First-principles data

skippenite (Bi₂Se₂Te) in R3̄m, (0001)-plane biaxial strain: -1.5% / PET-OMat-S+D3(BJ) (machine-learned potential) / strain energy per atom 2.502 meV/atom / average of the two in-plane principal stresses (tension taken as positive) -0.948 GPa
ordered Sb₂Se₂Te₀.₅S₀.₅ in P2/m, (001)-plane biaxial strain: -1% / MACE-MPA-0+D3(BJ) (machine-learned potential) / strain energy per atom 0.964 meV/atom / average of the two in-plane principal stresses (tension taken as positive) -0.591 GPa
tetragonal KN₃, -3% uniaxial deformation along [100], cell otherwise fixed / DFT (PBEsol) / strain energy per atom 2.292 meV/atom / stress along the uniaxial loading direction (positive for tension) -1.564 GPa
MgCd2HgS4 in Pm, +2.4% uniaxial strain along [001] / DFT (PBEsol) / strain energy per atom 2.086 meV/atom / stress along the uniaxial loading direction (positive for tension) 1.173 GPa
2H-S₂Sn in P3̄m1, (0001)-plane biaxial strain: -4.5% / PET-MAD-S 1.6+D3(BJ) (machine-learned potential) / strain energy per atom 52.63 meV/atom / average of the two in-plane principal stresses (tension taken as positive) -8.747 GPa
ordered Mg₀.₂Zn₀.₈Se₀.₆Te₀.₄ in Cm, (001)-plane biaxial strain: +2% / PET-MAD-S 1.6 (machine-learned potential) / strain energy per atom 4.747 meV/atom / average of the two in-plane principal stresses (tension taken as positive) 1.498 GPa
GaAl3BAs5 in R3m, -0.75% biaxial strain in the (0001) plane / DFT (PBEsol) / strain energy per atom 1.212 meV/atom / average of the two in-plane principal stresses (tension taken as positive) -1.246 GPa
Al₃As₆Ga₂In in P3m1, biaxially strained by +4.5% in the (0001) plane, cell otherwise fixed / PET-OMAD-S+D3(BJ) (machine-learned potential) / strain energy per atom 43.56 meV/atom / average of the two in-plane principal stresses (tension taken as positive) 6.082 GPa
As₂Bi₆La₃Sb in C2/m, biaxially strained by +1% in the (010) plane, cell otherwise fixed / PET-OMat-S (machine-learned potential) (remark: doubtful: it relaxed to a cell whose proportions differ from the given one's by over 8%) / strain energy per atom 2.394 meV/atom / average of the two in-plane principal stresses (tension taken as positive) 1.237 GPa
SrLaAsS in R3m, +3.6% shear strain between [11-20] and [0001] / MACE-MPA-0 (machine-learned potential) / strain energy per atom 4.811 meV/atom / σ_shear 1.475 GPa
AgCl₃Mg in R3̄, (0001)-plane biaxial strain: +4.5% / DFT-LDA / strain energy per atom 11.04 meV/atom / average of the two in-plane principal stresses (tension taken as positive) 2.937 GPa
B₂PSb in R3m, +1% strain applied along the [112̄0] axis / optB88-vdW / strain energy per atom 1.108 meV/atom / stress along the uniaxial loading direction (positive for tension) 2.377 GPa
ZrS2 in R-3m, +1% biaxial strain in the (0001) plane, other dimensions held / r²SCAN+D3(BJ) / strain energy per atom 2.396 meV/atom / average of the two in-plane principal stresses (tension taken as positive) 1.641 GPa
GeS₂ in I4̄2d, biaxially strained by +2.4% in the (110) plane, cell otherwise fixed / rev-vdW-DF2 (remark: doubtful: it relaxed to a cell whose proportions differ from the given one's by over 8%) / strain energy per atom 5.886 meV/atom / average of the two in-plane principal stresses (tension taken as positive) 1.592 GPa
Sr2Ag2AsPO8 in Amm2, +2% uniaxial strain along [010] / r2SCAN meta-GGA / strain energy per atom 1.764 meV/atom / stress along the uniaxial loading direction (positive for tension) 1.956 GPa
gamma-GaSe in R3m, +1.6% strain applied along the [11̄00] axis / r²SCAN+D3(BJ) / strain energy per atom 1.810 meV/atom / stress along the uniaxial loading direction (positive for tension) 1.523 GPa